Computed values

compound & symmetry & functional & shear modulus [GPa] & Young's modulus [GPa] \\
\hline
As4 Cd1 In4 S1 & R3m, #160 & r2SCAN+rVV10 & 26 & 68 \\
C2 Nd28 O41 & P-1, #2 & r2SCAN & 44 & 118 \\
Pd1 Se3 Sr4 & Cmcm, #63 & r2SCAN+rVV10 & 27 & 67 \\
hexagonal monocalcium aluminate & - & r2SCAN & 46 & 117 \\